formula & case & theory & remark & quadrupole coupling C_Q of ¹⁷O [MHz] \\
\hline
amorphous indium gallium zinc oxide with an atomic ratio of In:Ga:Zn = 1:3:6 & O atom (bonded to 1 Ga and 2 Zn; 2.86 Å from the defect) at an O vacancy holding one H (charge +1; as H on metal; the missing O was bonded to 1 In and 2 Zn; nearest metals Zn at 1.9 Å, In at 2.1 Å, Zn at 2.4 Å, Zn at 3.0 Å and Zn at 3.0 Å) & HSE06 on r²SCAN geometries & such values missed their lab check; a learned potential made the glass & 5.04 \\